Computed values

When the GaN–P₂Ti₂O₉ interface is calculated with r2SCAN (remark: a learned potential made the glass), the insulator density is 2.395 g/cm³ and the insulator's optical permittivity is 2.938. We ran r2SCAN with hybrid band edges on amorphous Al2O3 on Ge7Sn(001) (remark: a learned potential made the glass; this method failed its lab check) and found that its hole barrier is 3.86 eV and its photoemission threshold is 3.25 eV. We ran r2SCAN on a film of crystalline MoTiC₂ on Al₂O₃, with 4.5 interfacial O atoms per nm² (remark: a learned potential made the glass; this method failed its lab check) and found that its effective work function is 4.148 eV. When La₃In on top of Ga₂AsSb(001) is calculated with r2SCAN with HSE06 band edges (remark: this method failed its lab check), the electron barrier is -0.20 eV and the hole barrier is 0.62 eV.